Computed values

4H-SiC, Ta interstitial defect, Δμ$_{i}$ = 0 for all elements, relative to the elemental phases
functional: r²SCAN with HSE06 band edges
remark: a lower state may be missing; not checked against measurements
defect formation energy at mid-gap: 9.50 eV
equilibrium charge state for a mid-gap Fermi level: 2 e

Co (space group P6$_{3}$/mmc, #194), freestanding 1.78 nm (0001) film, 9-atomic-layer-thick film
functional: RPBE on rescaled PBEsol geometries
remark: not checked against measurements
energy ΔE above the bulk crystalline phase (T = 0 K): 0.142 eV per atom
excess energy normalized by the nominal surface area at 0 K: 1.86 J m-2

free pair of neutral krypton and strontium atoms, lowest state found, referenced to the free atoms
functional: scalar-relativistic Hartree-Fock
remark: not checked against measurements
pair potential V(r) at r = 0.7 Å: 693.1 eV
pair potential V(r) at r = 0.8 Å: 439.3 eV
pair potential V(r) at r = 0.9 Å: 294.1 eV
pair potential V(r) at r = 1 Å: 202.2 eV
pair potential V(r) at r = 1.1 Å: 141.0 eV
pair potential V(r) at r = 1.2 Å: 100.6 eV

decomposition of surface-bound CN to surface-bound carbon and nitrogen atoms on aluminum/rhodium-terminated RhAl(110)
functional: harmonic transition-state theory on rev-vdW-DF2
remark: this method missed its lab check on barriers
log10 of the rate constant of the forward reaction in s⁻¹ at 200 °C: -15.6
log10 of the rate constant of the forward reaction in s⁻¹ at 300 °C: -10.7
log10 of the rate constant of the forward reaction in s⁻¹ at 400 °C: -7.3
base-10 logarithm of the per-site reverse rate constant in s⁻¹ at 300 °C and unit coverages: 2.9

short-circuited Pd(001)/KNbO$_{3}$(001)/Pd(001) capacitor with a tetragonal P4mm film, 17 cation planes thick, ending in NbO2, fcc Pd strained to fit the film, abrupt single-domain model
functional: TASK on r²SCAN+rVV10 geometries
remark: not checked against measurements; sensitive to the k-mesh; carriers spilled into the film in r2SCAN+rVV10, so barriers and fields reflect a pinned band edge, not the interface
out-of-plane electric field in the film (negative when opposite to the polarization): -1.4 MV/cm

amorphous In-Ga-Zn oxide (In:Ga:Zn = 10:1:1), O atom (bonded to 4 In; 3.74 Å from the defect) at interstitial H (charge +1; as a hydroxyl; nearest metals In at 2.6 Å, In at 2.6 Å, In at 3.0 Å, In at 3.1 Å and In at 3.2 Å)
functional: LAK on r²SCAN geometries
remark: such values missed their lab check; a learned potential made the glass; includes a lasting rearrangement of the glass
¹⁷O QCC (C_Q): 1.08 MHz

the gas-phase dissociation SnH2(CO)⁻ → SnH2⁻ + CO
functional: ωB97M-V//ωB97X-D3(BJ)
remark: not checked against measurements
energy change on dissociation at 0 K: -0.04 eV

Si(110) surface with each topmost Si atom bonded to one H atom, etch step (*Si)(*SiH)SiF2 + HF(g) → (*SiH)SiF3 + *SiH (HF breaking the Si-Si back bond; once the site has reacted with 1 HF), 1.25 nm² slab model
functional: HSE06-D3(BJ)//r²SCAN+rVV10
remark: not checked against measurements
reactant adsorption energy (negative if bound): -0.25 eV
reaction energy from separated reactants to product: -1.75 eV

low-density amorphous InGaZnO$_{4}$ (4.75 g/cm³), defect-free quenched configuration #1
functional: HSE06 ΔSCF on r²SCAN geometries
remark: such values missed their lab check; a learned potential made the glass
change in the mean O 1s − In 3d binding energy difference relative to crystalline In$_{2}$O$_{3}$: 0.02 eV
shift in mean XPS binding energy difference (O 1s − Ga 2p), referenced to crystalline β-phase Ga$_{2}$O$_{3}$: -0.27 eV
change in the mean O 1s − Zn 2p binding energy difference relative to crystalline ZnO: -0.37 eV

Hf(OH)$_{3}$-OZr(OH)$_{3}$(aq), before the bond indicated by the dash is attacked
functional: ωB97M-V/SMD//B3LYP-D4
Wiberg bond order between the central Hf and the leaving O: 0.92
IAO atomic charge at the Hf centre: 1.86 e
IAO partial charge of the leaving oxygen atom: -0.85 e
HOMO level: -10.867 eV
LUMO energy (may be a diffuse state): 0.490 eV

the gas-phase dissociation SiI(NMe2)⁻ → SiI⁻ + NMe2
functional: ωB97M-V//ωB97X-D3(BJ)
remark: not checked against measurements
energy change on dissociation at 0 K: 3.16 eV

a-In–Ga–Zn–O with cation ratio In:Ga:Zn = 3:1:2, Zn atom (bonded to 4 O at 1.91 to 2.12 Å), defect-free quenched configuration #7
functional: LAK on r²SCAN geometries
remark: such values missed their lab check; a learned potential made the glass
C_Q(⁶⁷Zn): 28.5 MHz

gas-phase dissociative ionization e⁻ + MeN=CH2 → CH3NCH + H⁺ + 2 e⁻, parent molecule: N-methylmethanimine
functional: CCSD(T)//ωB97X-D3(BJ)
minimum energy thermochemically required for the reaction at 0 K: 17.71 eV

Ce-doped polar orthorhombic Hf$_{0.5}$Zr$_{0.5}$O$_{2}$ (Pca2₁) with Ce on 6.25% of cation sites, film constrained in plane to the (001) net of the polar phase, biaxially strained by 0%, own lowest-energy orientation, alloy modeled by one Hf$_{15}$Zr$_{15}$Ce$_{2}$O$_{64}$ SQS
functional: r²SCAN+rVV10
remark: not checked against measurements
energy relative to the polar orthorhombic Pca2_1 film: 0.0 meV per formula unit

H$_{3}$PO$_{4}$-induced rupture of the Zn–O bond of Zn(OH)(H$_{2}$O)$_{2}$–OSn(OH)$_{3}$ in aqueous medium (cluster representing an oxide of In, Ga, Zn or Sn, like IGZO or ITO), 3 additional explicit H₂O, etchant at 1 mol L⁻¹, path starting with binding of the new group at the metal center
functional: PBE0-D3(BJ)/SMD//B3LYP-D4
remark: this method missed its lab check; includes the metal's uptake of water; the metal may hold too few waters; forms with a further bridge, which can be much lower, were left out
Gibbs free energy of the reactant complex relative to the separated reactants at 25 °C: -118.3 kJ/mol
Gibbs free energy of the first transition state (Zn-O bond formation) relative to the separated reactants at 25 °C: -106.1 kJ/mol
Gibbs energy with respect to the infinitely separated reactants of the intermediate with the bond intact and a new group other than water coordinated to the metal at 25 °C: -113.0 kJ/mol
ΔG(isolated reactants → transition state 2) for cleavage of the Zn–O bond at 25 °C: -103.4 kJ/mol
product-complex free energy at 25 °C, referenced to the free reactants: -111.5 kJ/mol

a 6-atom Co cluster on Al(111), lowest flat-lying form
functional: r²SCAN+rVV10
shortest intracluster Co–Co distance: 2.35 angstrom
shortest distance to a surface Al atom: 2.35 angstrom
Hirshfeld-partitioned net spin moment on the supported cluster: 9.8 μB
cluster/support interaction energy with the isolated cluster kept at its adsorbed geometry (positive for attraction): 11.55 eV

Ga$_{0.75}$Sc$_{0.25}$N with 4.17% cation-site Gd doping in the layered-hexagonal (h-BN-type) phase, layers held planar, stress-free, Ga$_{34}$Sc$_{12}$Gd$_{2}$N$_{48}$ SQS supercell, one configuration
functional: DFT-r2SCAN
remark: not checked against measurements
lattice constant a: 3.448 angstrom
lattice constant c: 4.627 angstrom

charge-compensated Gd/Ti co-doped polar orthorhombic ZrO$_{2}$ (Pca2_1) with Gd on 6.25% and Ti on 3.12% of cation sites and vacancies on 1.56% of O sites, no applied stress, random alloy modelled by one Zr$_{29}$Gd$_{2}$TiO$_{63}$ SQS, single-domain, axis convention: 1 the longest axis, 3 parallel to P on the fluorite-referenced branch
functional: r²SCAN+rVV10
remark: not checked against measurements
piezoelectric coefficient e$_{33}$: -1.45 C/m2
piezoelectric coefficient e$_{31}$: -1.57 C/m2
piezoelectric coefficient e$_{32}$: -1.78 C/m2
piezoelectric coefficient e$_{15}$: -0.18 C/m2
piezoelectric coefficient e$_{24}$: 0.78 C/m2

hydrogenated amorphous silicon carbonitride (SiCN:H) with 21% H (modelled as Si46N32C26H28), reaction Si-N + HF → Si-F + H-N of one molecule with one Si-N bond, at one 1.81 Å bond picked for a low transition state, with the attacked Si bonded to 2 N and 2 C, and the leaving N to 3 Si at angles of 95° and 130° to the bond
functional: r²SCAN on r²SCAN+rVV10 geometries
remark: not checked against measurements; the glass is a bond-switching model; this glass's gap and easiest reactions may be those of defects
E(pre-reaction complex) − E(empty glass) − E(free molecule): -0.14 eV

Al solute at the Σ7(21$\bar{3}$0)[0001] STGB in hcp Ru, solute coverage of one atom per 0.61 nm²
functional: DFT-PBEsol
remark: the same calculation in r2SCAN missed its lab check
ΔE$_{seg}$ for the most stable segregation site, bulk Ru substitutional reference (negative = attractive): -0.84 eV

the gas-phase dissociative electron attachment e⁻ + AlMe2Ph → AlMe2⁻ + Ph
functional: CCSD(T)//ωB97X-D3(BJ)
remark: not checked against measurements
minimum energy thermochemically required for the reaction at 0 K: 3.10 eV

N on O's site in amorphous In-Zn oxide (In:Zn = 1:2), at an O site originally bonded to Zn at 1.86 Å, Zn at 1.90 Å, Zn at 1.90 Å
functional: DFT-HSE06
remark: a learned potential made the glass; not checked against measurements, and a related check on crystals missed; one site in one model
incorporation energy of ½N$_{2}$ into the O vacancy (initial charge 0, final charge -1, Fermi energy at the CBM, negative if exothermic): 1.36 eV
incorporation energy of ½N$_{2}$ into the O vacancy (initial charge +2, final charge -1, Fermi energy at the CBM, negative if exothermic): 0.95 eV

elementary step *EtCp + *O → *cyclo[C(CHCH$_{3}$)CHCHCHCH] + *OH over Rh(111)
functional: r²SCAN+rVV10//rev-vdW-DF2
remark: not checked against measurements; the slab's lower magnetic state isn't used
surface reaction energy ΔE, each adsorbate in its own cell: -0.27 eV

zincblende GaN with 4.17% of the cations replaced by Mg and 4.17% of the anions by O, stress-free, Ga$_{46}$Mg$_{2}$N$_{46}$O$_{2}$ SQS supercell, one configuration
functional: DFT-r2SCAN
remark: not checked against measurements
energy difference from the wurtzite phase, E − E$_{wurtzite}$: 16.8 meV per formula unit

H-passivated Ge(111), reaction AsH3(g) + H* → AsH2* + H2(g) (exchange with a surface group; the two bonds swap partners) at a surface Ge atom, lateral cell area of 1.25 nm²
functional: r²SCAN+rVV10
d(As–Ge) at the TS (bond formed): 3.05 angstrom
d(H–H) at the TS (bond formed): 0.90 angstrom
d(As–H) at the TS (bond cleaved): 1.89 angstrom
d(Ge–H) at the TS (bond cleaved): 1.94 angstrom
lower bound on ν$_{imag}$ at the transition state: 712 cm⁻¹

α-quartz SiO$_{2}$ (space group P3$_{2}$21, #154), native Si interstitial, charge +1, spin 1/2, about C1 symmetry, nucleus: Si with 2 O at 1.61 to 1.85 Å and 1 Si at 2.30 Å, part of the defect and with the most spin
functional: DFT-HSE06
remark: the state is in doubt
integrated spin magnetization in the atom's Voronoi volume: 0.571 electrons
spin-up minus spin-down s occupation in the atom's PAW sphere: 0.075 electrons
N$_{p}$↑ − N$_{p}$↓ in the atom's PAW sphere: 0.205 electrons
integrated d spin density inside the atomic PAW sphere: 0.006 electrons

the gas-phase dissociative electron attachment e⁻ + GaH3(NHMe2) → GaH2(NHMe2) + H⁻
functional: B2GP-PLYP-D3(BJ)//ωB97X-D3(BJ)
remark: not checked against measurements
minimum energy thermochemically required for the reaction at 0 K: 3.00 eV

a-In–Ga–Zn–O with cation ratio In:Ga:Zn = 2:3:1, Ga atom (bonded to 5 O and 1 H; to 5 O without the defect; 2.10 Å from the defect) at an O vacancy holding one H (charge -1; as H on metal; the missing O was bonded to 1 In, 2 Ga and 1 Zn; nearest metals Zn at 1.5 Å, Ga at 1.8 Å, Ga at 2.1 Å, Zn at 2.6 Å and In at 3.6 Å)
functional: DFT-r2SCAN
remark: not checked against measurements; a learned potential made the glass; metals trap two of the electrons, and in HSE06 such forms are almost never as stable as charge +1; without the cell's charged background, about 0.2 eV higher per unit of positive charge; with the core hole its sign may differ
initial-state Ga 1s core-level shift (CLS) from the mean Ga binding energy in the defect-free film: 0.16 eV
initial-state Ga 1s core-level shift (CLS) from the same atom's binding energy in the pristine structure: 0.34 eV

short-circuited metal-ferroelectric-metal capacitor of P4mm PbZr$_{0.5}$Ti$_{0.5}$O$_{3}$(001) with NiO$_{2}$-terminated LaNiO$_{3}$(001) as the metal, 17 cation planes thick, ending in PbO, ordered alloy, cubic perovskite LaNiO3 strained to fit the film, abrupt single-domain model
functional: PBEsol with a finer k-mesh on r²SCAN+rVV10 geometries
remark: the same calculation in HSE06 missed its lab check; the electrode is strained by up to 5.1%; sensitive to spin; carriers spilled into the film in r2SCAN+rVV10, so barriers and fields reflect a pinned band edge, not the interface
electron injection barrier at the electrode from which the polarization points away: 2.58 eV
Φ$_{n}$ (P pointing toward the interface): 1.48 eV
depth of the valence-band maximum below the electrode Fermi level (P away from the interface): -0.17 eV
φ$_{Bp}$ at the interface where P points from the film into the electrode: 0.93 eV

non-crystalline AlN, reaction Al-N + NH3 → Al-NH2 + H-N of one molecule with one Al-N bond, one site picked for a low TS, d(Al–N) = 2.06 Å, CN(attacked Al) = 5 N, CN(leaving N) = 4 Al, ∠Al–N–Al = 99°, 116°, 137° to the bond
functional: rev-vdW-DF2 on r²SCAN+rVV10 geometries
remark: barely checked against measurements; a learned potential made the glass; other bonds change too; probably about 0.2 eV too low, to judge by coupled cluster on molecules; the search is unsure in glasses with a metal; includes the molecule's move from another atom, where it may react more easily; next to no barrier is left with zero-point energy
reaction barrier measured from the molecule's most stable state beside the bond: 0.05 eV

gas-phase ion-pair formation e⁻ + MeCN → CN⁻ + CH3⁺ + e⁻, parent molecule: acetonitrile
functional: B2GP-PLYP-D3(BJ)//ωB97X-D3(BJ)
remark: not checked against measurements
minimum energy thermochemically required for the reaction at 0 K: 11.16 eV

O vacancy near the interface of SiO$_{2}$ on the (0001) and (000-1) faces of 4H-SiC, a-SiO$_{2}$, 3.1 Å from interface 1 with the Si-terminated (0001) face of 4H-SiC, 2-Si-bonded site
functional: TASK
remark: one site in one model; the same calculation in HSE06 missed its lab check
trap energy E$_{T}$ − E$_{V}$ for the +2/0 transition, with E$_{V}$ of 4H-SiC: 0.07 eV